[r2SCAN] polar orthorhombic (Pca21) HfO2 with Ti on 12.5% of the cation sites, (001) film at -2% biaxial strain, one quasi-random Hf28Ti4O64 cell (remark: not checked against measurements): calculated band-gap energy (counting any defect levels) = 3.34 eV
[HSE06 on r2SCAN+rVV10 geometries] an α-In2Se3-type monolayer of AlInSeTe2 (Te-Al-Se-In-Te from the bottom), relaxed from a polar start, fourfold metal below and sixfold above (remark: not checked against measurements): calculated band-gap energy = 1.37 eV
[HSE06 on r2SCAN+rVV10 geometries] ZrO₂ (polar orthorhombic Pca2₁) doped with La on 6.25% of the cation sublattice and charge-balanced by vacancies on 1.56% of O sites, ε = +2% (biaxial), (001) film, Zr₃₀La₂O₆₃ SQS supercell, uniform P reversal along the tetragonal-mediated path: calculated band-gap energy (at the transition state) = 4.95 eV
[HSE06] polar orthorhombic (Pca21) Hf₀.₅Zr₀.₅O₂ with Al on 6.25% of the cation sites and F on 3.12% of the anion sites, zero pressure, one Hf₁₅Zr₁₅Al₂O₆₂F₂ SQS (remark: not checked against measurements): calculated band-gap energy (counting any defect levels) = 5.80 eV
[r2SCAN] antipolar orthorhombic (Pbca) ZrO2 with Mg on 6.25% of the cation sites and W on 6.25% of the cation sites, stress-free, one quasi-random Zr28Mg2W2O64 cell (remark: not checked against measurements): calculated band-gap energy (counting any defect levels) = 3.01 eV
[HSE06] P21/c Hf₀.₇₅Zr₀.₂₅O₂ with 12.5% of the cations replaced by Sc, charge-balanced by O vacancies at 3.12% site concentration, zero pressure, one Hf₂₁Zr₇Sc₄O₆₂ SQS (remark: not checked against measurements): calculated band-gap energy (counting any defect levels) = 5.14 eV
[DD-PBE0 on r2SCAN+rVV10 geometries] a (111) superlattice of perovskite CaTiO3 and CaZrO3, 3 and 1 cation planes in turn, stress-free, space group P21/c (remark: not checked against measurements): calculated band-gap energy = 4.22 eV
[PBEsol] monoclinic P21/c phase of Hf₀.₅Zr₀.₅O₂ with 3.12 cat.% Mg, a compensating O-vacancy site fraction of 1.56% and an uncompensated one of 1.56%, zero pressure, one Zr₁₆Hf₁₅MgO₆₂ SQS (remark: not checked against measurements): calculated band-gap energy (counting any defect levels) = 1.70 eV
[r2SCAN+rVV10] P21/c HfO₂ with 6.25% of the cations replaced by Nd, charge-balanced by O vacancies at 1.56% site concentration, in-plane cell vectors of the polar phase's (001) plane scaled by 0% biaxial strain, own orientation of lowest energy, one special quasi-random Hf₃₀Nd₂O₆₃ cell (remark: not checked against measurements; 4f levels left out): calculated band-gap energy (counting any defect levels) = 4.04 eV
[HSE06 on r2SCAN+rVV10 geometries] La-doped zinc-blende Zn₀.₆₇Mg₀.₃₃O (8.33% of cation sites) with 4.17% compensating cation vacancies, zero pressure, one Zn₂₆Mg₁₆La₄O₄₈ SQS (remark: this method missed its lab check): calculated band-gap energy (counting any defect levels) = 3.41 eV
[HSE06 on r2SCAN+rVV10 geometries] Ca-Hf co-doped wurtzite GaN with 16.7% Ca and 16.7% Hf on the cation sites, Ga₃₂Ca₈Hf₈N₄₈ SQS (one configuration), (0001) film strained biaxially by 0%, homogeneous +P to -P or reverse switching through the layered hexagonal structure: calculated band-gap energy (at the transition state) = 2.62 eV
[HSE06 on r2SCAN+rVV10 geometries] antipolar Pbca phase of HfO₂ with Y substituted on 12.5% of the cation sites and 3.12% of the O sites vacant for charge compensation, in-plane cell vectors of the polar phase's (001) plane scaled by -2% biaxial strain, own orientation of lowest energy, one special quasi-random Hf₂₈Y₄O₆₂ cell (remark: not checked against measurements): calculated band-gap energy (counting any defect levels) = 5.51 eV
[r2SCAN] ZrO₂ in the tetragonal P42/nmc phase with 12.5% lanthanum and 6.25% tungsten substitution on the cation sublattice, zero pressure, one Zr₂₆La₄W₂O₆₄ SQS (remark: not checked against measurements; the tetragonal cell is distorted, and is tetragonal only on average): calculated band-gap energy (counting any defect levels) = 3.45 eV
[LDA] ZrO₂ in the polar orthorhombic phase (space group Pca2_1, No. 29) with uncompensated V_O on 1.56% of O sites, in its most stable orientation for a coherent match to the (111) plane of the polar polymorph under -2% biaxial strain, Zr₃₂O₆₃ supercell (remark: not checked against measurements): calculated band-gap energy (counting any defect levels) = 1.39 eV
[LDA] CaTiO₃ (perovskite, 8 f.u. cell, 4 Sr in place of Ca, 4 Zr in place of Ti), single stress-free SQS cell, P1 (remark: not checked against measurements): calculated band-gap energy = 2.70 eV
[HSE06 on r2SCAN+rVV10 geometries] perovskite CaTiO3 with 1 In for Ti and 1 Nb for Ti in 8 formula units, lowest arrangement found, stress-free, space group P1 (remark: not checked against measurements): calculated band-gap energy = 3.65 eV
[HSE06 on r2SCAN+rVV10 geometries] antipolar Pbca-HfO₂ with 6.25% of the host cations replaced by strontium and 12.5% by tantalum, zero pressure, one Hf₂₆Ta₄Sr₂O₆₄ SQS (remark: not checked against measurements): calculated band-gap energy (counting any defect levels) = 4.56 eV
[HSE06 on r2SCAN+rVV10 geometries] polar orthorhombic (Pca21) Hf0.5Zr0.5O2 with uncompensated vacancies on 1.56% of the O sites, clamped to the polar phase's (001) plane at 0% biaxial strain, in its own lowest orientation, one quasi-random Hf16Zr16O63 cell (remark: not checked against measurements): calculated band-gap energy (counting any defect levels) = 2.41 eV
[HSE06 on r2SCAN+rVV10 geometries] perovskite SrTiO3 with 4 Bi for Sr and 4 Sc for Ti in 8 formula units, one quasi-random cell, stress-free, space group Cc (remark: not checked against measurements): calculated band-gap energy = 4.28 eV
[PBEsol] ZrO₂ (polar orthorhombic Pca2₁) doped with Mg on 6.25% of the cation sublattice and charge-balanced by vacancies on 3.12% of O sites, in-plane cell vectors of the polar phase's (111) plane scaled by +2% biaxial strain, own orientation of lowest energy, one special quasi-random Zr₃₀Mg₂O₆₂ cell (remark: not checked against measurements; the best-oriented polar phase is strongly distorted): calculated band-gap energy (counting any defect levels) = 3.73 eV
[HSE06 on r2SCAN+rVV10 geometries] Sr-doped wurtzite Zn₀.₆₇Mg₀.₃₃O with Sr on 16.7% of cation sites, zero stress, one Zn₂₄Mg₁₆Sr₈O₄₈ SQS supercell, coherent switching path through the planar layered-hexagonal structure: calculated band-gap energy (at the transition state) = 3.29 eV
[HSE06 on r2SCAN+rVV10 geometries] rutile TiO2 with 2 Y for Ti and 1 W for Ti in 16 formula units, lowest arrangement found, stress-free, space group P1 (remark: not checked against measurements; the rutile cell can't hold a distortion that may lower it): calculated band-gap energy = 3.43 eV
[PBEsol] polar orthorhombic (Pca21) ZrO2 with Sr on 3.12% of the cation sites, compensating vacancies on 1.56% of the O sites and uncompensated vacancies on 3.12% of the O sites, stress-free, one quasi-random Zr31SrO61 cell (remark: not checked against measurements): calculated band-gap energy (counting any defect levels) = 1.24 eV
[HSE06 on r2SCAN+rVV10 geometries] polar Pca2₁ phase of HfO₂ with 6.25 cat.% Ca and 12.5 cat.% Nb, fully relaxed at zero stress, one Hf₂₆Nb₄Ca₂O₆₄ special quasirandom structure, uniform switching path that exchanges the polar and spacer layers (remark: another path to the same state is lower): calculated band-gap energy (at the transition state) = 4.78 eV